First-principles data

With r2SCAN+rVV10, we obtain for the ligand transfer O* + NbCl5 → O-NbCl4* + Cl*, which hands Cl to a top Zr atom (originally bonded to 6 O) on uncovered monoclinic ZrO2 (-111) (A = 1.33 nm² per surface cell) a Cl-Zr separation at the saddle point (bond formed in the reaction) of 2.47 Å, a Nb-O separation at the saddle point (bond formed in the reaction) of 1.81 Å, an interatomic Nb-Cl distance in the activated complex (bond cleaved by the reaction) of 3.36 Å and an ω_imag at the TS, lower bound on its absolute value of 74 cm^-1.